Calculations on CrInCuS₄ (space group Imma) with DFT (r2SCAN) yield a band centre from the Fermi level (filled shells, Cr 3d) of -2.11 eV, an electrons per atom (filled shells, S 3p) of 4.7 and a band centre from the Fermi level (filled shells, S 3p) of -2.88 eV.
With r2SCAN+rVV10, we obtain for B1 SrS a gap slope with pressure of -37.5 meV/GPa, a calculated gap slope with log volume of 2.04 eV, a calculated least direct gap slope with log volume of 1.96 eV and a hydrostatic bulk modulus of 54.3 GPa. Measurements on it find a bulk modulus of 58 GPa.
With DFT (r2SCAN), we obtain for Zn₂AuPd₈ (space group C2/m) an interband ε2 (0.5 eV) of 102, an interband ε2 (0.75 eV) of 68, an interband ε2 (1 eV) of 49, an interband ε2 (1.25 eV) of 33, an interband ε2 (1.5 eV) of 26 and an interband ε2 (2 eV) of 18.
With r2SCAN+rVV10, we obtain for MgY₂Te₄ (space group C2/m) a calculated least direct gap of 1.34 eV and a calculated band gap with spin-orbit coupling of 0.97 eV.